CdPt4KB2 in I-42m was studied in r²SCAN, where its calculated density equals 9.93 g/cm^3, its energy above the convex hull of competing phases equals 57 meV atom⁻¹, its atomisation energy per atom equals 4.99 eV per atom and its N(E_F) equals 0.41 per eV per atom.
Within r²SCAN, Ti3La2O9 in Imma is found to have a formation enthalpy of -3.56 eV per atom.
Zn11Li13N12 in Pmm2 was studied in r²SCAN, where its calculated bandgap energy equals 0.00 eV.
PdW in Pmma was studied in PBEsol, where its calculated density equals 16.23 g/cm^3, its energy above the convex hull of competing phases equals 116 meV atom⁻¹ and its N(E_F) equals 0.65 per eV per atom.
CdBaTl2Br2F4 in P4/nmm was studied in r²SCAN+rVV10, where its V/N equals 22.0 Å³ per atom.
RbSi2O7As in P4_2/m was studied in HSE06, where its calculated direct gap E_g^dir equals 5.74 eV.
Within r²SCAN, the (100) face of oldhamite (CaS) is found to have a surface formation energy of 0.51 J/m2.
Within optB86b-vdW, Tl2PdK2 in Cmce is found to have a net magnetic moment μ of 0.00 μ_B/atom.
Within r²SCAN, Hf9Si8N16 in C2/m is found to have an elastic shear modulus of 89 GPa and a Young's modulus of elasticity of 228 GPa.
Ti4Fe5Sb4 in P-43m (compare: mixture) was studied in PBEsol, where its E_g (PBEsol) equals 0.00 eV.
Within r²SCAN, the (100) face of Pd8LiCs15I16Cl32 in C2 is found to have a surface formation energy of 0.13 J/m2.
In7NaAs6Te2 in P-4m2 was studied in the study of doping limits (r²SCAN, against HSE06's band edges), where its p-type doping limit above the VBM equals 0.37 eV and its n-type Fermi-level limit below E_C equals -0.52 eV.